DFT results

Formula; Symmetry; System; Theory; Remark; Result
hexagonal La2O3; -; Fe substitutional on La (Fe(La)), charge +1, spin 3, about Cs symmetry, nucleus: O with 1 Fe at 1.90 Å and 3 La at 2.49 to 2.67 Å, 1.9 Å from the atom with the most spin, mean of 2 alike; PBEsol on HSE06 geometries; not a gapped ground state in this method; "isotropic part of the ¹⁷O hyperfine tensor -6.83 MHz; anisotropic ¹⁷O hyperfine coupling constant b (A∥ = a + 2b) 1.25 MHz; Voronoi atomic spin population ρ 0.301 electrons"
quartz (SiO2); P3221, No. 154; Os substitutional on Si (Os(Si)), charge -1, spin 3/2, about C2 symmetry, nucleus: O with 1 Si at 1.60 Å and 1 Os at 1.93 Å, 1.93 Å from the atom with the most spin, mean of 2 alike; HSE; -; "isotropic part of the ¹⁷O hyperfine tensor -1.51 MHz; anisotropic ¹⁷O hyperfine coupling constant b (A∥ = a + 2b) 4.71 MHz; oxygen-17 quadrupole coupling constant (QCC) -3.90 MHz; EFG asymmetry (V_xx − V_yy)/V_zz 0.71; Voronoi atomic spin population ρ 0.176 electrons; s contribution to the site's PAW-sphere spin magnetisation 0.001 electrons"
wurtzite GaN; -; Fe–O defect pair (Fe(Ga)–O(N)), charge +1, spin 5/2, about Cs symmetry, nucleus: O with 3 Ga at 2.02 to 2.04 Å and 1 Fe at 2.03 Å, part of the defect, 2.03 Å from the atom with the most spin; PBEsol on HSE06 geometries; -; "isotropic part of the ¹⁷O hyperfine tensor -9.64 MHz; anisotropic ¹⁷O hyperfine coupling constant b (A∥ = a + 2b) -2.16 MHz; oxygen-17 quadrupole coupling constant (QCC) 1.11 MHz; Voronoi atomic spin population ρ 0.130 electrons"
α-Al2O3; R-3c; Cd on Al's site, charge 0, spin 1/2, about C1 symmetry, nucleus: O with 3 Al at 1.81 to 1.93 Å and 1 Cd at 2.06 Å, 2.99 Å from the atom with the most spin; DD-PBE0 on HSE06 geometries; -; "isotropic part of the ¹⁷O hyperfine tensor -4.72 MHz; anisotropic ¹⁷O hyperfine coupling constant b (A∥ = a + 2b) -9.49 MHz; oxygen-17 quadrupole coupling constant (QCC) 2.15 MHz; Voronoi atomic spin population ρ 0.050 electrons"
monoclinic ZrO2; -; vanadium substitutional on Zr, charge +2, spin 1/2, about C1 symmetry, nucleus: O with 3 Zr at 2.15 to 2.22 Å and 1 O at 2.42 Å, with the most spin; r2SCAN on HSE06 geometries; "a lower, rearranged state exists; in a test radical the isotropic part was over 25% off the all-electron value"; "isotropic part of the ¹⁷O hyperfine tensor -89.2 MHz; anisotropic ¹⁷O hyperfine coupling constant b (A∥ = a + 2b) -109 MHz"
o-HfO2; Pca21, No. 29; W substitutional on Hf (W(Hf)), charge -1, spin 3/2, about C1 symmetry, nucleus: O with 2 Hf at 2.09 to 2.11 Å and 1 W at 2.13 Å, 2.13 Å from the atom with the most spin; r2SCAN on HSE06 geometries; "the electron may be partly the host's own; in a test radical the isotropic part was over 25% off the all-electron value"; "isotropic part of the ¹⁷O hyperfine tensor -2.02 MHz; anisotropic ¹⁷O hyperfine coupling constant b (A∥ = a + 2b) 1.38 MHz"
rutile TiO2; P42/mnm; Al on Ti's site next to F on O's site, charge -1, spin 1/2, about C1 symmetry, nucleus: O with 3 Ti at 1.88 to 2.04 Å, 2.04 Å from the atom with the most spin, mean of 2 alike; r2SCAN on HSE06 geometries; in a test radical the isotropic part was over 25% off the all-electron value; "isotropic part of the ¹⁷O hyperfine tensor 3.07 MHz; anisotropic ¹⁷O hyperfine coupling constant b (A∥ = a + 2b) -1.65 MHz"
rock salt MgO; -; Al–Ti defect pair (Al(Mg)–Ti(Mg)), charge +1, spin 1, about C2v symmetry, nucleus: O with 1 Al at 1.96 Å and 5 Mg at 2.10 to 2.25 Å, 4.59 Å from the atom with the most spin, mean of 2 alike; r2SCAN on HSE06 geometries; in a test radical the isotropic part was over 25% off the all-electron value; "isotropic part of the ¹⁷O hyperfine tensor -0.71 MHz; anisotropic ¹⁷O hyperfine coupling constant b (A∥ = a + 2b) -0.14 MHz"
HfSiO4; I41/amd; La on Hf's site next to Ti on Hf's site, charge +1, spin 1, about C1 symmetry, nucleus: O with 1 Si at 1.65 Å and 2 Hf at 2.15 to 2.30 Å, 2.23 Å from the atom with the most spin; HSE; -; "isotropic part of the ¹⁷O hyperfine tensor -26.2 MHz; anisotropic ¹⁷O hyperfine coupling constant b (A∥ = a + 2b) -25.3 MHz; oxygen-17 quadrupole coupling constant (QCC) 3.64 MHz; EFG asymmetry (V_xx − V_yy)/V_zz 0.64; Voronoi atomic spin population ρ 0.299 electrons; s contribution to the site's PAW-sphere spin magnetisation 0.008 electrons"
HfZrO4; Pc; Al on Hf's site next to N on O's site, polar orthorhombic phase, Hf and Zr in alternate (001) planes, charge -1, spin 1/2, on the O site with 2 Hf and 1 Zr at a mean 2.11 Å, about C1 symmetry, nucleus: O with 2 Zr at 2.04 to 2.14 Å and 1 Hf at 2.13 Å, 2.89 Å from the atom with the most spin; r2SCAN on HSE06 geometries; "this charge is never the stable one; in a test radical the isotropic part was over 25% off the all-electron value"; "isotropic part of the ¹⁷O hyperfine tensor -8.66 MHz; anisotropic ¹⁷O hyperfine coupling constant b (A∥ = a + 2b) -3.51 MHz"
cubic Y2O3; Ia-3; N on O's site next to a vacancy of Y, charge 0, spin 1, on the Y site with 6 O at a mean 2.28 Å, about C1 symmetry, nucleus: O with 4 Y at 2.29 to 2.31 Å, 3.71 Å from the atom with the most spin; HSE; -; "isotropic part of the ¹⁷O hyperfine tensor -0.65 MHz; anisotropic ¹⁷O hyperfine coupling constant b (A∥ = a + 2b) -0.54 MHz; Voronoi atomic spin population ρ 0.004 electrons; N_p↑ − N_p↓ in the atom's PAW sphere 0.003 electrons"
InGaZnO4; P2/m, No. 10; N–N defect pair (N(O)–N(O)), Ga and Zn ordered in rows, charge +1, spin 1/2, on the O site with 2 Ga and 2 Zn at a mean 1.99 Å and the O site with 2 Ga and 2 Zn at a mean 1.99 Å, about C2h symmetry, nucleus: O with 2 Ga at 1.88 to 2.16 Å and 2 Zn at 1.97 to 1.99 Å, 3.32 Å from the atom with the most spin, mean of 4 alike; HSE; -; "isotropic part of the ¹⁷O hyperfine tensor -2.84 MHz; anisotropic ¹⁷O hyperfine coupling constant b (A∥ = a + 2b) -1.52 MHz; Voronoi atomic spin population ρ 0.008 electrons; N_p↑ − N_p↓ in the atom's PAW sphere 0.007 electrons"
beta-Ga2O3; -; N–Ga defect pair (N(O)–Ga(i)), charge +1, spin 1/2, on the O site with 3 Ga at a mean 1.87 Å, about Cs symmetry, nucleus: O with 3 Ga at 1.81 to 1.94 Å, 4.41 Å from the atom with the most spin, mean of 4 alike; DD-PBE0 on HSE06 geometries; this charge is never the stable one; "isotropic part of the ¹⁷O hyperfine tensor -4.43 MHz; anisotropic ¹⁷O hyperfine coupling constant b (A∥ = a + 2b) -0.37 MHz; oxygen-17 quadrupole coupling constant (QCC) 5.28 MHz; Voronoi atomic spin population ρ 0.002 electrons"
rutile GeO2; P42/mnm; Cr on Ge's site, charge 0, spin 1, about D2h symmetry, nucleus: O with 2 Ge at 1.89 Å and 1 Cr at 1.90 Å, 1.9 Å from the atom with the most spin, mean of 2 alike; r2SCAN on HSE06 geometries; in a test radical the isotropic part was over 25% off the all-electron value; "isotropic part of the ¹⁷O hyperfine tensor 4.48 MHz; anisotropic ¹⁷O hyperfine coupling constant b (A∥ = a + 2b) 2.42 MHz"
bixbyite In2O3; -; Al–Ga defect pair (Al(In)–Ga(In)), charge +1, spin 1/2, on the In site with 6 O at a mean 2.18 Å and the In site with 6 O at a mean 2.19 Å, about C1 symmetry, nucleus: O with 1 Al at 2.05 Å, 1 Ga at 2.06 Å and 2 In at 2.30 to 2.36 Å, 2.53 Å from the atom with the most spin; HSE; -; "isotropic part of the ¹⁷O hyperfine tensor -16.8 MHz; anisotropic ¹⁷O hyperfine coupling constant b (A∥ = a + 2b) -19.1 MHz; oxygen-17 quadrupole coupling constant (QCC) 4.01 MHz; EFG asymmetry (V_xx − V_yy)/V_zz 0.69; Voronoi atomic spin population ρ 0.113 electrons; s contribution to the site's PAW-sphere spin magnetisation 0.003 electrons"
zincite (ZnO); -; Cu–In defect pair (Cu(Zn)–In(Zn)), charge +1, spin 1/2, about C1 symmetry, nucleus: O with 2 Zn at 1.99 Å, 1 In at 2.03 Å and 1 Cu at 2.14 Å, 2.14 Å from the atom with the most spin; PBEsol on HSE06 geometries; rough, as it's sensitive to the k-mesh; "isotropic part of the ¹⁷O hyperfine tensor 3.57 MHz; anisotropic ¹⁷O hyperfine coupling constant b (A∥ = a + 2b) -2.22 MHz"